First-principles data

- bare Mo(110) surface, MoCl5 adsorbed on a full inhibitor layer of benzenethiol (bound by PhSH → C6H5* + S* + ½ H2; 2.0 per nm²), less one molecule per cell,, surface cell area 1.54 nm²: transition-state theory on optB88-vdW//r²SCAN+rVV10 (remark: not checked against measurements; with estimated vibrations) Arrhenius activation energy of molecular desorption (400 °C) 6.04 eV, log10 of the rate constant of molecular desorption in s⁻¹ (250 °C) -40.1, log10 of the rate constant of molecular desorption in s⁻¹ (400 °C) -27.1, log10 of the rate constant of molecular desorption in s⁻¹ (550 °C) -18.9
- a-Al$_{2}$O$_{3}$ with an OH site density of 7.2 sites/nm², methanethiol adsorbed, surface cell area 1.11 nm²: transition-state theory on r²SCAN+rVV10 (remark: not checked against measurements; one patch of a glass that a learned potential made; the slab has a lower form) Arrhenius activation energy of molecular desorption (250 °C) 0.68 eV, log10 of the prefactor of molecular desorption in s⁻¹ (250 °C) 16.6, log10 of the rate constant of molecular desorption in s⁻¹ (150 °C) 8.5, log10 of the rate constant of molecular desorption in s⁻¹ (250 °C) 10.1, log10 of the rate constant of molecular desorption in s⁻¹ (350 °C) 11.1, log10 of the rate constant of molecular desorption in s⁻¹ (450 °C) 11.9
- bare W(110) surface, (cyclopentadienyl)trimethoxohafnium adsorbed on a full inhibitor layer of butanethiol (bound by BuSH → C4H9* + S* + ½ H2; 2.7 per nm²), surface cell area 1.48 nm²: transition-state theory on optB88-vdW//r²SCAN+rVV10 (remark: not checked against measurements; with estimated vibrations) Arrhenius activation energy of molecular desorption (250 °C) 0.94 eV, log10 of the rate constant of molecular desorption in s⁻¹ (150 °C) 7.1, log10 of the rate constant of molecular desorption in s⁻¹ (250 °C) 9.2, log10 of the rate constant of molecular desorption in s⁻¹ (350 °C) 10.7
- methylated amorphous SiO2 (a model of SiOCH), with 2.8 Si-CH3 and 1.4 OH per nm², (dimethylamino)trimethylsilane adsorbed, 1.45 nm² cell: transition-state theory on optB88-vdW//r²SCAN+rVV10 (remark: not checked against measurements; one patch of a glass that a learned potential made; the slab may have a lower form) Arrhenius activation energy of molecular desorption (250 °C) 0.88 eV, log10 of the rate constant of molecular desorption in s⁻¹ (150 °C) 7.6, log10 of the rate constant of molecular desorption in s⁻¹ (250 °C) 9.7, log10 of the rate constant of molecular desorption in s⁻¹ (350 °C) 11.0, log10 of the rate constant of molecular desorption in s⁻¹ (450 °C) 12.0
- bare Ru(0001) surface, (cyclopentadienyl)tris(dimethylamido)hafnium adsorbed on a full inhibitor layer of trimethoxy(propyl)silane (bound by Si(nPr)(OMe)3 → SiC6H15O3* + ½ H2; 1.9 per nm²), less one molecule per cell,, surface cell area 1.57 nm²: transition-state theory on r²SCAN+rVV10 (remark: not checked against measurements; with estimated vibrations) Arrhenius activation energy of molecular desorption (250 °C) 2.11 eV, log10 of the prefactor of molecular desorption in s⁻¹ (250 °C) 23.9, log10 of the rate constant of molecular desorption in s⁻¹ (150 °C) -1.3, log10 of the rate constant of molecular desorption in s⁻¹ (250 °C) 3.5, log10 of the rate constant of molecular desorption in s⁻¹ (350 °C) 6.8
- NH$_{2}$/NH-terminated amorphous Si$_{3}$N$_{4}$ (4.3 NH$_{2}$/nm², 4.3 NH/nm²), (tert-butyl)(dimethylamino)dimethylsilane adsorbed, surface cell area 1.16 nm²: transition-state theory on ωB97M-V//r²SCAN+rVV10 (remark: not checked against measurements; one patch of a glass that a learned potential made; the slab has a lower form) Arrhenius activation energy of molecular desorption (250 °C) 0.69 eV, log10 of the rate constant of molecular desorption in s⁻¹ (150 °C) 10.2, log10 of the rate constant of molecular desorption in s⁻¹ (250 °C) 11.8, log10 of the rate constant of molecular desorption in s⁻¹ (350 °C) 12.9
- aminated monoclinic HfO2(001), with 3.8 bridging NH2 and 3.8 bridging OH per nm², aniline adsorbed, 1.06 nm² cell: transition-state theory on HSE06-D3(BJ)//r²SCAN+rVV10 (remark: not checked against measurements; the slab has a lower form) Arrhenius activation energy of molecular desorption (250 °C) 0.97 eV, log10 of the rate constant of molecular desorption in s⁻¹ (150 °C) 6.2, log10 of the rate constant of molecular desorption in s⁻¹ (250 °C) 8.5, log10 of the rate constant of molecular desorption in s⁻¹ (350 °C) 9.9, log10 of the rate constant of molecular desorption in s⁻¹ (450 °C) 11.0
- clean TiN(100) surface, bis(ethylcyclopentadienyl)ruthenium adsorbed on a full inhibitor layer of N,N-dimethylaniline (bound by PhNMe2 → C8H10N* + ½ H2; 2.2 per nm²), less one molecule per cell,, surface cell area 1.78 nm²: transition-state theory on rev-vdW-DF2//r²SCAN+rVV10 (remark: not checked against measurements; its electronic state is in doubt; with estimated vibrations) Arrhenius activation energy of molecular desorption (250 °C) 1.09 eV, log10 of the rate constant of molecular desorption in s⁻¹ (150 °C) 5.2, log10 of the rate constant of molecular desorption in s⁻¹ (250 °C) 7.8, log10 of the rate constant of molecular desorption in s⁻¹ (350 °C) 9.4